DFT results

1. Hg2BeTe3 (Cmc21): HSE06 with spin-orbit coupling, on the junction's k-mesh theoretical E_g of the junction material (with SOC) 0.93 eV
2. MgGeO3 ilmenite: HSE06 with spin-orbit coupling, on the junction's k-mesh theoretical E_g of the junction material (with SOC) 5.93 eV
3. ilmenite TiCdO3 (#148): HSE06 with spin-orbit coupling, on the junction's k-mesh theoretical E_g of the junction material (with SOC) 4.65 eV
4. CaS3 (#41), plane: (0 0 1), donors: 10, acceptors: 10, bias: 0.3, permittivity: 9.74: HSE06 with spin-orbit coupling, on the junction's k-mesh theoretical E_g of the junction material (with SOC) 1.84 eV
5. AgInGeSe4 (I-4): HSE06 with spin-orbit coupling, on the junction's k-mesh theoretical E_g of the junction material (with SOC) 1.76 eV
6. ilmenite NaSbO3 (#148): HSE06 with spin-orbit coupling, on the junction's k-mesh theoretical E_g of the junction material (with SOC) 4.69 eV
7. SrSe3 (Pc): HSE06 with spin-orbit coupling, on the junction's k-mesh theoretical E_g of the junction material (with SOC) 1.28 eV
8. BiSbSeBr (#166): HSE06 with spin-orbit coupling, on the junction's k-mesh theoretical E_g of the junction material (with SOC) 0.00 eV